HSE06 on r²SCAN geometries gives a Ga atom (bonded to 4 O at 1.82 to 1.92 Å) in a-InGaO (In:Ga = 3:1) (melt-quench model no. 5, without defects) (remark: such values missed their lab check; a learned potential made the glass) a ⁷¹Ga C_Q of 22.4 MHz.

rev-vdW-DF2 gives the reaction Al(CH3)2Cl* → Al(CH3)Cl* + CH3* on Al-terminated D0₂₃-ZrAl3(110) (remark: this method puts whole depositions too far uphill) a reaction energy with each species adsorbed separately of -0.04 eV.

r²SCAN gives a Ga atom (with a share of the trapped electrons; neighbours O at 1.89, 1.94 and 1.95 Å; nearest metal In at 2.81 Å; 1.81 Å from the defect) at an O vacancy with one H 3.9 Å away (charge -1; as H on metal; the missing O was bonded to 1 In, 2 Ga and 1 Zn; the metals nearest to the vacant site are Ga at 1.8 Å, In at 2.0 Å, In at 2.2 Å, Zn at 2.5 Å and In at 3.2 Å) in amorphous In-Ga-Zn oxide (In:Ga:Zn = 1:2:1) (remark: such values missed their lab check; a learned potential made the glass; the structure isn't a minimum in HSE06; metals trap two of the electrons, and in HSE06 such forms are almost never as stable as charge +1) a ⁷¹Ga C_Q of -18.1 MHz and a quadrupole asymmetry parameter η of 0.57.

HSE06 on r²SCAN geometries gives an O atom (bonded to 3 Ga; 2.49 Å from the defect) at an O vacancy holding two H (charge 0; as two H on metals; the missing O was bonded to 2 Ga and 1 Zn; nearest metals Ga at 1.7 Å, Ga at 2.0 Å, Zn at 2.4 Å, Zn at 3.0 Å and Zn at 3.3 Å) in a-GaZnO (Ga:Zn = 1:1) (remark: such values missed their lab check; a learned potential made the glass) a ¹⁷O quadrupolar coupling constant C_Q of 6.28 MHz.

PBEsol ΔSCF on HSE06 geometries predicts that a Si atom (bonded to 4 N at 1.69 to 1.94 Å; 2.7 Å from the defect's centre; 6.4 Å into the amorphous Si3N4 from the other interface) at an N vacancy (charge +1; 6.2 Å into the amorphous Si3N4 from the interface) in a stack of SiO2-covered Si3N4 (remark: atoms' shifts narrowly missed their lab check; one small model of the interface; the frozen core made Si's shifts 12% too large in test molecules) has a XPS binding-energy shift of Si 2p from the same atom's defect-free value of 0.77 eV, a Si 2p core-level shift in the initial-state approximation, with respect to the same atom in the absence of the defect of 0.80 eV and a final-state relaxation contribution to the Si 2p BE shift vs. the same atom with no defect of -0.03 eV.

HSE06+D3(BJ)//r²SCAN+rVV10 predicts that cluster of 2 Ni atoms on Si(111) terminated by a single H on each top Si atom (lowest-energy configuration found, surface reaction allowed) (remark: the same calculation in r2SCAN+rVV10 missed its lab check; an atom lies within the surface; the lowest form lies wholly beneath the top layer; includes the cost of raising sunken adatoms to the surface; it reacts with the surface, and a lower structure may well be missing) has an energy per atom to break the cluster up completely into isolated adatoms on the surface of -0.02 eV.

optB86b-vdW on r²SCAN geometries predicts that Re incorporated on the Ni sublattice (ReNi) in orthorhombic dinickel silicide (Ni2Si) (space group Pnma, no. 62) (most stable of the symmetry-inequivalent sites) (remark: not checked against measurements) has a solution energy of Re relative to bulk Re and bulk Ni of 1.03 eV.

r²SCAN+rVV10 gives the band of the wag of CH2 bonded to C and Si (mixed with the rock of CH3 bonded to C; one mode per cell) at the reacting site before the step O-H* + O-Si(nPr)Cl2* → (O)2Si(nPr)Cl* + HCl (earlier: Si(nPr)Cl3 binds at O-H and loses Cl as HCl) on amorphous SiO2 with 4.1 OH/nm² (cell area 1.5 nm²) (remark: one small patch, and a learned potential made the glass) a relative contribution of the named vibration to the band of 61 %.

r²SCAN+rVV10 predicts that a free-standing (101) film of 6 cation layers cut from tetragonal (P42/nmc) Hf0.5Zr0.5O2 (indexed on a 3.6 × 3.6 × 5.2 Å cell, Hf and Zr in alternate planes, bare, doped with 1 Ta for Hf and 1 N for O per 45 Å² cell, dopants in the second cation layer) (remark: this method missed its lab check; the doped film is only metastable; the doped film is only metastable with the dopants in the middle) has a segregation energy from the film center, negative if favorable of -0.326 eV per Ta.

HSE gives Sb incorporated on the Zn sublattice (SbZn) in cubic zinc telluride (ZnTe) (space group F-43m, no. 216) (spin state with total moment 0 μB for defect charge +1 and 1 μB for defect charge 0) (remark: such energies were too low in their lab check) an E_em for electron capture at q = +1 (vertical, if radiative) of 0.13 eV, a vertical absorption energy for exciting an electron from the defect at charge 0 to the conduction band of 1.54 eV, a vertical emission energy for radiative hole capture at charge state 0 of 0.71 eV and a vertical photoionization energy for hole emission from charge state +1 of 2.12 eV.

HSE06 on r²SCAN geometries gives an In atom (bonded to 6 O; 3.34 Å from the defect) at an O vacancy holding one H (charge -1; as H on metal; the missing O was bonded to 2 In and 1 Ga; nearest metals In at 1.9 Å, In at 2.1 Å, Ga at 2.4 Å, Ga at 3.3 Å and Ga at 3.4 Å) in amorphous In-Ga-Zn oxide (In:Ga:Zn = 3:2:1) (remark: such values missed their lab check, which had only other elements; a learned potential made the glass; it may ionize in a larger cell; metals trap two of the electrons, and in HSE06 such forms are almost never as stable as charge +1) a ¹¹⁵In quadrupolar coupling constant C_Q of -210 MHz.

PBEsol on r²SCAN geometries predicts that cobalt interstitial in amorphous Zr2Al2O7 (q = +2, mean over supercells) (remark: not checked against measurements; a learned potential made the glass; an electronic state is unsure) has an energy barrier to migrate 10 Å from the most stable site of 2.42 eV.